Heusler ZrPd₂Al, +1% biaxial strain in the (001) plane
functional: EAM (force field)
remark: without LO-TO splitting
highest phonon wavenumber at q = 0 (without LO–TO splitting): 217 cm-1

Al₃AsSb₂ (P3m1), -1.6% biaxial strain in the (0001) plane
functional: DFT (PBEsol)
volume: 26.5 Å³ per atom

ordered Ba₁.₅Sr₀.₅N₂Cl (P1)
functional: DFT (r2SCAN)
ΔE_f: -1.42 eV atom⁻¹

MgAuZn₂Se₄ (I4̄2m), +2.4% biaxial strain in the (001) plane
functional: PET-OMAD-S (machine-learned potential)
volume: 24.1 Å³ per atom

Mg₂In₂O₅ (R3m), +3% uniaxial strain along [0001], other dimensions held
functional: DFT (r2SCAN)
remark: without LO-TO splitting
highest phonon wavenumber at q = 0 (without LO–TO splitting): 680 cm-1

ordered Cd₀.₁₂₅Zn₀.₈₇₅S₀.₇₅Se₀.₂₅ (P3m1)
functional: GLLB-SC
calculated smallest valence-to-conduction band gap at the same k-point: 2.514 eV

LaInO (P4/nmm)
functional: DFT (PBEsol)
ħω_p (directional average): 4.261 eV
intraband plasma frequency ω_p (E ∥ ab): 5.100 eV
c-axis Drude plasma frequency: 1.560 eV
orientation-averaged ρλ product: 17.32 10⁻¹⁶ Ω m²
product of resistivity and electron mean free path in the ab plane: 12.46 10⁻¹⁶ Ω m²
c-axis resistivity scaling figure of merit (ρ_0λ): 78.62 10⁻¹⁶ Ω m²

MgTi₂Pt₃ (P4/mmm)
functional: hybrid DFT (HSE06)
remark: without LO-TO splitting
highest phonon wavenumber at q = 0 (without LO–TO splitting): 298 cm-1

rutile GeO2 (P42/mnm), +1% uniaxial strain along [001]
functional: DFT (r2SCAN)
mean strain normal to the load axis: -0.335 %

Au₂HgSiS₃Te (Cm), +2.25% biaxial strain in the (001) plane
functional: DFT (r2SCAN)
remark: without LO-TO splitting
highest phonon wavenumber at q = 0 (without LO–TO splitting): 505 cm-1

Ge2Sn3 (R3m), +4.5% biaxial strain in the (0001) plane
functional: GFN1-xTB (tight binding)
E_strained − E_unstrained: 36.86 meV/atom
average in-plane stress (tensile positive): 4.415 GPa

ordered Li₀.₂₅Na₀.₇₅I (I4̄2m)
functional: PET-MAD-S 1.6 (machine-learned potential)
ΔE_f: -1.52 eV atom⁻¹